1. V_S–P_S vacancy–substitution complex, coplanar, in isolated monolayer 2H-WS2: r2SCAN+rVV10 thermodynamically stable charge state with the Fermi level at mid-gap -1 e
2. bond cleavage in (CH3)3CN* yielding CH3C(CH2)(CH3)N* and H* on the Mo/N-terminated (001) facet of β-phase Mo2N: rev-vdW-DF2 (remark: not checked against measurements) energy change of the surface reaction, each species adsorbed on its own -0.08 eV